crystal, space group, case, method, highest power factor over relaxation time (300 K) [×10¹⁰ W/(m K² s)], highest power factor over relaxation time (600 K) [×10¹⁰ W/(m K² s)], highest power factor over relaxation time (900 K) [×10¹⁰ W/(m K² s)]
MgCdZn2O4, I-42m, holes, r²SCAN+SOC, 15, 42, 60
La₃AuO₆, P2/m, holes, HSE06+SOC, 14, 22, 24